| Compound | Symmetry | Theory | Computed least direct gap [eV] |
|---|---|---|---|
| Tl₆SnI₁₀ | No. 162 | HSE06 | 1.18 |